DFT results

## polar orthorhombic (Pca21) Hf0.5Zr0.5O2 with Sr on 6.25% of the cation sites and compensating vacancies on 3.12% of the O sites, biaxially strained (+2%) (111) film, single Hf15Zr15Sr2O62 SQS, coherent polarization reversal by exchange of the polar and nonpolar spacer layers
r2SCAN+rVV10 results
remark: this method missed its lab check; real films switch at far lower fields
intrinsic coercive field from the maximum slope of the switching path, forward: 5.5 MV/cm
ideal coercive field from the steepest point of the switching energy profile, backward: 1.9 MV/cm

## (Mg, Si)-codoped w-Al0.67Sc0.33N with Mg on 2.08% and Si on 2.08% of cation sites, zero stress, single Al30Sc16SiMgN48 SQS, homogeneous polarization switching via the nonpolar h-BN-like phase
GGA-PBEsol results
remark: the same calculation in r2SCAN+rVV10 missed its lab check; real films switch at far lower fields
intrinsic coercive field from the maximum slope of the switching path, forward: 8.9 MV/cm
ideal coercive field from the steepest point of the switching energy profile, backward: 8.6 MV/cm

## ferroelectric orthorhombic HfO2 (space group Pca21) with 6.25% of the anion sites occupied by S, zero stress, Hf32O60S4 supercell, homogeneous switching via Pbcm with O atoms crossing the cation planes
LDA results
remark: the same calculation in r2SCAN+rVV10 missed its lab check; real films switch at far lower fields
intrinsic coercive field from the maximum slope of the switching path, forward: 12.9 MV/cm
ideal coercive field from the steepest point of the switching energy profile, backward: 12.9 MV/cm

## Pca2₁ HfO2 with Mg on 3.12% and W on 3.12% of the cation sites, zero stress, one Hf30MgWO64 SQS supercell, coherent switching path through the t-phase
r²SCAN results
remark: the same calculation in r2SCAN+rVV10 missed its lab check; the tetragonal structure is no minimum here, so the path may pass by others; real films switch at far lower fields
intrinsic coercive field from the maximum slope of the switching path, forward: 13.8 MV/cm
ideal coercive field from the steepest point of the switching energy profile, backward: 15.2 MV/cm

## Pca2₁ HfO2 with Ca on 3.12% and Ta on 6.25% of the cation sites, no applied stress, one quasirandom Hf29Ta2CaO64 supercell, single-domain homogeneous reversal, Pbcm-mediated, O crossing from one side of the cation planes to the other
LDA results
remark: the same calculation in r2SCAN+rVV10 missed its lab check; real films switch at far lower fields
intrinsic coercive field from the maximum slope of the switching path, forward: 19.2 MV/cm
ideal coercive field from the steepest point of the switching energy profile, backward: 19.7 MV/cm

## Hf0.5Zr0.5O2, polar orthorhombic Pca21 structure, O sublattice 3.12% vacant with no charge compensation, biaxially strained (0%) (111) film, single Hf16Zr16O62 SQS, coherent polarization reversal by exchange of the polar and nonpolar spacer layers
LDA results
remark: the same calculation in r2SCAN+rVV10 missed its lab check; real films switch at far lower fields
intrinsic coercive field from the maximum slope of the switching path, forward: 15.6 MV/cm
ideal coercive field from the steepest point of the switching energy profile, backward: 11.4 MV/cm

## yttrium- and gadolinium-doped Pca2_1 ZrO2 with the two dopants on 3.12% and 3.12% of the cation sites respectively and 1.56% of the O sites vacant for charge compensation, fully relaxed at zero stress, one Zr30YGdO63 special quasirandom structure, uniform switching path that exchanges the polar and spacer layers
r²SCAN results
remark: the same calculation in r2SCAN+rVV10 missed its lab check; real films switch at far lower fields
intrinsic coercive field from the maximum slope of the switching path, forward: 7.6 MV/cm
ideal coercive field from the steepest point of the switching energy profile, backward: 5.3 MV/cm

## Pca2₁ HfO2 with Sc on 3.12% and V on 3.12% of the cation sites, zero stress, one Hf30ScVO64 SQS supercell, coherent switching path through the t-phase
r2SCAN+rVV10 results
remark: this method missed its lab check; real films switch at far lower fields
intrinsic coercive field from the maximum slope of the switching path, forward: 16.0 MV/cm
ideal coercive field from the steepest point of the switching energy profile, backward: 15.8 MV/cm

## polar o-HfO2 with 12.5% of the cations replaced by Ce, biaxially strained (-2%) (001) film, single Hf28Ce4O64 SQS, coherent polarization reversal by exchange of the polar and nonpolar spacer layers
GGA-PBEsol results
remark: the same calculation in r2SCAN+rVV10 missed its lab check; real films switch at far lower fields
intrinsic coercive field from the maximum slope of the switching path, forward: 13.8 MV/cm
ideal coercive field from the steepest point of the switching energy profile, backward: 12.0 MV/cm

## (Be, Hf)-codoped w-GaN with Be on 25% and Hf on 25% of cation sites, zero stress, single Ga24Be12Hf12N48 SQS, homogeneous polarization switching via the nonpolar h-BN-like phase
GGA-PBEsol results
remark: the same calculation in r2SCAN+rVV10 missed its lab check; real films switch at far lower fields
intrinsic coercive field from the maximum slope of the switching path, forward: 22.4 MV/cm
ideal coercive field from the steepest point of the switching energy profile, backward: 19.0 MV/cm

## polar orthorhombic (Pca21) HfO2 with Sc on 12.5% of the cation sites and compensating vacancies on 3.12% of the O sites, Hf28Sc4O62 SQS (one configuration), (111) film strained biaxially by +2%, collective polarization reversal, anions crossing the cation planes, Pbcm-mediated
LDA results
remark: the same calculation in r2SCAN+rVV10 missed its lab check; real films switch at far lower fields
intrinsic coercive field from the maximum slope of the switching path, forward: 18.7 MV/cm
ideal coercive field from the steepest point of the switching energy profile, backward: 19.5 MV/cm

## polar orthorhombic (Pca21) HfO2 with Ba on 6.25% of the cation sites and compensating vacancies on 3.12% of the O sites, (111) film at -2% biaxial strain, one quasi-random Hf30Ba2O62 cell, uniform polarization reversal with oxygen crossing the cation planes, through Pbcm
r2SCAN+rVV10 results
remark: this method missed its lab check; real films switch at far lower fields
intrinsic coercive field from the maximum slope of the switching path, forward: 16.2 MV/cm
ideal coercive field from the steepest point of the switching energy profile, backward: 18.7 MV/cm

## Pca2₁ HfO2 with Al on 3.12% and V on 3.12% of the cation sites, no applied stress, one quasirandom Hf30AlVO64 supercell, single-domain homogeneous reversal, Pbcm-mediated, O crossing from one side of the cation planes to the other
r2SCAN+rVV10 results
remark: this method missed its lab check; real films switch at far lower fields
intrinsic coercive field from the maximum slope of the switching path, forward: 15.3 MV/cm
ideal coercive field from the steepest point of the switching energy profile, backward: 15.9 MV/cm

## polar orthorhombic (Pca21) HfO2 with Ca on 6.25% of the cation sites and compensating vacancies on 3.12% of the O sites, (111) film at +2% biaxial strain, one quasi-random Hf30Ca2O62 cell, uniform polarization reversal through the tetragonal structure
r2SCAN+rVV10 results
remark: this method missed its lab check; the tetragonal structure is distorted; real films switch at far lower fields
intrinsic coercive field from the maximum slope of the switching path, forward: 10.1 MV/cm
ideal coercive field from the steepest point of the switching energy profile, backward: 5.7 MV/cm

## wurtzite GaN with Zn on 16.7% of the cation sites and Ti on 16.7% of the cation sites, (0001) film at -2% biaxial strain, one quasi-random Ga32Zn8Ti8N48 cell, uniform polarization reversal through the layered hexagonal structure
r2SCAN+rVV10 results
remark: this method missed its lab check; real films switch at far lower fields
intrinsic coercive field from the maximum slope of the switching path, forward: 41.2 MV/cm
ideal coercive field from the steepest point of the switching energy profile, backward: 40.5 MV/cm

## polar orthorhombic (Pca21) Hf0.5Zr0.5O2 with Sc on 6.25% of the cation sites and Cl on 3.12% of the anion sites, stress-free, one quasi-random Hf15Zr15Sc2O62Cl2 cell, uniform polarization reversal with the polar and spacer layers swapping roles
GGA-PBEsol results
remark: the same calculation in r2SCAN+rVV10 missed its lab check; real films switch at far lower fields
intrinsic coercive field from the maximum slope of the switching path, forward: 12.8 MV/cm
ideal coercive field from the steepest point of the switching energy profile, backward: 4.9 MV/cm